Calculations on a $\mathrm{Sr_{Ba}}$ center in tetragonal Ba$_2$IrGaN in P4/mmm (1 in 12) with r2SCAN yield a density of states within about 0.4 eV of the Fermi energy of 0.579 states/eV per atom. Calculations on rhombohedral NiCu$_8$Ga$_6$ in R$\bar{3}$ with HSE06 yield a density of states within about 0.4 eV of the Fermi energy of 0.233 states/eV per atom. With r2SCAN, we obtain for monoclinic PdHF$_6$ in C2/m a density of states within about 0.4 eV of the Fermi energy of 0.646 states/eV per atom. With r2SCAN, we obtain for a $\mathrm{Ta_{Bi}}$ center in rhombohedral bismuth (1 in 32) (remark: doubtful) a density of states within about 0.4 eV of the Fermi energy of 0.374 states/eV per atom. Calculations on a $\mathrm{Pd_{Ag}}$ center (site 2 of 4) in tetragonal Ag$_9$Ga$_2$Sn in P4/mmm (1 in 18) with TM (remark: doubtful: the cell isn't fully relaxed) yield a density of states within about 0.4 eV of the Fermi energy of 0.338 states/eV per atom. Calculations on trigonal HfTi$_4$NbN$_6$ in P3m1 with rev-vdW-DF2 yield a density of states within about 0.4 eV of the Fermi energy of 0.424 states/eV per atom. Calculations on a $\mathrm{V_{C}}^{0}$ center (site 2 of 4) in orthorhombic WSi$_5$C$_6$ in Pmm2 (48-atom cell) with r2SCAN yield a density of states within about 0.4 eV of the Fermi energy of 0.213 states/eV per atom. With r2SCAN+rVV10, we obtain for a $\mathrm{Ca_{Mg}}$ center (site 6 of 6) in orthorhombic Mg$_4$YCu in Cmmm (1 in 32) a density of states within about 0.4 eV of the Fermi energy of 0.503 states/eV per atom. With HSE06, we obtain for a $\mathrm{S_{C}}$ center in rhombohedral nickel carbide (1 in 8) a density of states within about 0.4 eV of the Fermi energy of 0.352 states/eV per atom. Calculations on cubic Cu$_7$Zn in Fm$\bar{3}$m with vdW-DF yield a density of states within about 0.4 eV of the Fermi energy of 0.273 states/eV per atom. With WC, we obtain for a $\mathrm{Ca_{Pd}}^{0}$ center in rhombohedral Ca$_2$Pd$_3$Si in R$\bar{3}$m (24-atom cell) a density of states within about 0.4 eV of the Fermi energy of 0.420 states/eV per atom. With HSE06, we obtain for a $\mathrm{V_{Se}}^{0}$ center (site 2 of 3) in orthorhombic TaWSe$_3$Te in Imm2 (24-atom cell) a density of states within about 0.4 eV of the Fermi energy of 0.349 states/eV per atom. Calculations on rhombohedral SrPt$_4$Ga$_2$Al in R$\bar{3}$m with HSE06 yield a density of states within about 0.4 eV of the Fermi energy of 0.311 states/eV per atom. With vdW-DF2, we obtain for tetragonal MgYSc$_2$O in P4/mmm a density of states within about 0.4 eV of the Fermi energy of 0.802 states/eV per atom. With rVV10, we obtain for ZrMo2VS8 in Imm2 a density of states within about 0.4 eV of the Fermi energy of 0.255 states/eV per atom, a spin polarisation of the electronic states near the Fermi level of 45.08 % and a highest spin moment of any atom of 0.880 μ_B. With LDA, we obtain for monoclinic Pt$_5$Pd in P2/m a density of states within about 0.4 eV of the Fermi energy of 1.128 states/eV per atom.